Calculated properties

When a Zn atom (bonded to 4 O at 1.90 to 2.04 Å) in non-crystalline Ga-Zn oxide of metal composition Ga:Zn = 1:5 (defect-free, melt-quenched sample 2) is calculated with r²SCAN (remark: such values missed their lab check; a learned potential made the glass), the C_Q(⁶⁷Zn) is -13.8 MHz and the quadrupolar asymmetry parameter η$_{Q}$ is 0.62.
When the B⁺ + NH$_{2}$ + 2e⁻ product channel in the electron ionization of gas-phase B(NH$_{2}$) is calculated with r2SCAN-D4//ωB97X-D3(BJ) (remark: not checked against measurements), the thermodynamic threshold (T = 0 K) is 14.19 eV.